Computed values

Compound & System & Theory & Remark & Harmonic wavenumber (intensity-weighted mean) [cm-1] & Harmonic wavenumber with D in place of H [cm-1] \\
\hline
α-cristobalite SiO2(101) with 4.9 single silanols per nm² & band of the O-H stretch of weakly hydrogen-bonded OH bonded to Si (the lower in wavenumber of 2 such; 2 modes per cell) at the reacting site before the step O-H* + Mo(NMe2)4 → O-Mo(NMe2)3* + HNMe2, 1.6 nm² cell & r2SCAN+rVV10 & such values missed their lab check in r2SCAN+rVV10 & 3697 & 2693 \\